Calculated properties

As5 In7 Sb2 (space group R3m) by PET-OMAD-S+D3(BJ) (machine-learned potential) → lowest zone-centre optic mode frequency (negative when imaginary) 21.56 cm-1
Br1 Rh1 Te1 (space group P3m1) by vdW-DF2 → lowest zone-centre optic mode frequency (negative when imaginary) 92.64 cm-1
Ta-Pb compound Ta<sub>5</sub>Pb (space group Cmmm) by PET-MAD-S 1.6 (machine-learned potential) → lowest zone-centre optic mode frequency (negative when imaginary) 55.39 cm-1
Cd2InVAs4 (space group I-4) by DFT (PBEsol) → lowest zone-centre optic mode frequency (negative when imaginary) 36.07 cm-1
ordered RbMg<sub>0.5</sub>Zn<sub>0.5</sub>F<sub>3</sub> (space group Fm-3m) by DFT (PBEsol) → lowest zone-centre optic mode frequency (negative when imaginary) 105.6 cm-1
carbon dioxide (CO<sub>2</sub>) (space group P4<sub>2</sub>/mnm) by CHGNet 0.3.0+D3(BJ) (machine-learned potential) → lowest zone-centre optic mode frequency (negative when imaginary) 50.35 cm-1
Ba1 I1 O6 Rh1 (space group P312) by DFT (PBEsol) → lowest zone-centre optic mode frequency (negative when imaginary) 93.63 cm-1, average high-frequency dielectric constant 5.641, n<sub>avg</sub> (long-wavelength limit, mean over directions) 2.375
hafnium iridium silicide (Hf<sub>3</sub>Ir<sub>4</sub>Si<sub>4</sub>) (space group Immm) by SevenNet-l3i5 (machine-learned potential) → lowest zone-centre optic mode frequency (negative when imaginary) 35.31 cm-1
Hf-V-Co compound Hf<sub>3</sub>VCo<sub>4</sub> (space group P4/mmm) by DFT-LDA (remark: doubtful) → lowest zone-centre optic mode frequency (negative when imaginary) 47.20 cm-1
ordered BiSe<sub>0.2</sub>S<sub>0.8</sub> (space group Immm) by PET-OMAD-S (machine-learned potential) → lowest zone-centre optic mode frequency (negative when imaginary) -76.65 cm-1
Hg2 Mg4 S3 Se3 (space group P3m1) by MACE-MPA-0+D3(BJ) (machine-learned potential) → lowest zone-centre optic mode frequency (negative when imaginary) 17.35 cm-1
lanthanum platinum boride (LaPt<sub>12</sub>B<sub>6</sub>) (space group R-3m) by DFT (PBEsol) → lowest zone-centre optic mode frequency (negative when imaginary) -68.87 cm-1
Ta-V-Rh compound Ta<sub>2</sub>V<sub>3</sub>Rh (space group R-3m) by DFT (PBEsol) → lowest zone-centre optic mode frequency (negative when imaginary) 133.7 cm-1
In6Al2Sb3As5 (space group R3m) by PET-OMat-S (machine-learned potential) → lowest zone-centre optic mode frequency (negative when imaginary) 20.89 cm-1
W2Mo2Ni (space group P1) by EAM (force field) → lowest zone-centre optic mode frequency (negative when imaginary) 128.4 cm-1
vanadium palladium sulfide (VPdS<sub>2</sub>) (space group P-6m2) by DFT (PBEsol) → lowest zone-centre optic mode frequency (negative when imaginary) 105.3 cm-1